DFT results

Crystal & Space group & Functional & Theoretical electronic band gap [eV] \\
\hline
Li8Sb2O8(O2) & P-1, #2 & HSE06 hybrid DFT & 4.30 \\
Ba3P2S8 & R-3m, #166 & HSE06 hybrid DFT & 2.70 \\
Na3Fe4O8 & R-3m, #166 & r2SCAN+U & 0.00 \\
InC3Te & P-6m2 & r2SCAN+rVV10 & 0.00 \\